RbCdF3 [Pm-3m], -2.25% biaxial strain in the (110) plane
functional: CHGNet 0.3.0+D3(BJ) (machine-learned potential)
average volume per atom: 17.5 Å3/atom

In4YN5 [I4/m, No. 87]
functional: PET-OMAD-S+D3(BJ) (machine-learned potential)
frequency of the lowest Γ-point optical mode (negative values denote imaginary frequencies): 138.2 cm-1

InAl3P4 [P-43m, No. 215], (001)-plane biaxial strain: -0.5%
functional: GFN1-xTB (tight binding)
remark: without LO-TO splitting
top zone-centre optical mode: 364 cm-1

GeSi7C8 [R3m, No. 160]
functional: DFT (PBE)
heat of formation: -0.18 eV/atom

Ni2RuGe [Fm-3m, No. 225], at the lattice parameters of RuNi2Sn
functional: PW91
magnetization M: 0.23 μB per atom

Janus SnSSe [P3m1]
functional: PBE+D3(BJ)
lattice constant a: 3.753 angstrom
unit-cell edge length c: 5.911 angstrom
mass per unit volume: 5.290 g/cc
mean NN distance: 2.643 angstrom
distance from tin to the closest atom in its first coordination shell: 2.615 angstrom
d_max from Sn to its first coordination shell: 2.700 angstrom

Fe2OF3 [Cmcm, No. 63]
functional: LDA+U
remark: not the ground state
highest spin magnetic moment among all atomic sites: 4.062 μB

Ru2Cu3NaS6 [C2/m, No. 12]
functional: PET-OMAD-S (machine-learned potential)
heat of formation: -0.27 eV/atom

Ag5FCl4 [I4/mmm, No. 139], (100)-plane biaxial strain: +1%
functional: GFN1-xTB (tight binding)
average volume per atom: 22.1 Å3/atom

B3Sb2As [Imm2], -0.75% biaxial strain in the (001) plane
functional: DFT (PBEsol)
m_h* (harmonic average over directions): 0.215 m_0
ΔE vs. the undeformed cell: 1.431 meV/atom
average in-plane normal stress (+ tensile, − compressive): -1.847 GPa

Bi3SbTe6, freestanding sheet
functional: r2SCAN meta-GGA
EA: 4.25 eV

NaLuS2 [R-3m]
functional: DFT (PBEsol)
frequency of the lowest Γ-point optical mode (negative values denote imaginary frequencies): 121.6 cm-1
average high-frequency dielectric constant: 5.509
static refractive index n(0) averaged over directions: 2.347
birefringence Δn (n_e − n_o): -0.344